Simulation summary

Task: estimate the DFT (PBEsol) result for GaAuSeTe (P4/mmm).
Answer: calculated bandgap energy 0.0 eV

Measurements on unstrained ZrO2 (tetragonal, P42/nmc) find a band gap of 5.8 eV.
Q: What does GW (G0W0@PBE) give for ZrO2 (P42/nmc) (-1.5% (100) biaxial strain)?
A: The calculated bandgap energy is 5.4 eV.

Measurements on BeS (F-43m) find a band gap of 5.5 eV.
Task: estimate the DFT (PBE) result for zinc-blende BeS (F-43m).
Answer: calculated bandgap energy 3.1 eV

Q: What does DFT-LDA give for VMoS4 (P-3m1) (+1% [1-100] uniaxial strain, lateral dimensions fixed)?
A: The calculated bandgap energy is 0.0 eV.

Q: What does DFT (PBE) give for Ca2AgInO4 (P4/mmm)?
A: The calculated bandgap energy is 1.3 eV.

Measurements on unstrained Ga0.25Al0.75As (alloy, F-43m) find a band gap of 2.0 eV (300 K, indirect, Schottky barrier photoresponse).
Task: estimate the HSE06@PBE result for ordered Ga0.25Al0.75As (Amm2) (uniaxial strain ε = -1.5% along [100]).
Answer: calculated bandgap energy 1.9 eV

Q: What does DFT (PBE) give for CuMgPCl (Pmm2) (uniaxial strain ε = +0.75% along [100])?
A: The calculated bandgap energy is 0.0 eV.

Task: estimate the revTPSS result for HfSiCSn (Pmm2).
Answer: calculated bandgap energy 0.0 eV

Task: estimate the WC result for BVC2 (R3m).
Answer: calculated bandgap energy 0.0 eV

Task: estimate the DFT (PBEsol) result for TiSnBa2O6 (Amm2).
Answer: calculated bandgap energy 2.3 eV

Q: What does DFT (PBEsol) give for ordered Hf0.25Zr0.75N (P-6m2)?
A: The calculated bandgap energy is 0.0 eV.

Q: What does HSE06 hybrid DFT give for InCuF2Cl2 (P4mm)?
A: The calculated bandgap energy is 0.0 eV.

Q: What does r2SCAN+rVV10 give for Mg3H4O5 (P-3m1) (+2% [1-100] uniaxial strain, lateral dimensions fixed)?
A: The calculated bandgap energy is 4.7 eV.

Q: What does SCAN give for Ga5P2As2Sb (I-4m2)?
A: The calculated bandgap energy is 0.7 eV.

Q: What does rev-vdW-DF2 give for VCuSeTe (Pmm2)?
A: The calculated bandgap energy is 0.0 eV.

Task: estimate the HSEsol result for Cr3Nb2Hf3N8 (Pm).
Answer: calculated bandgap energy 0.0 eV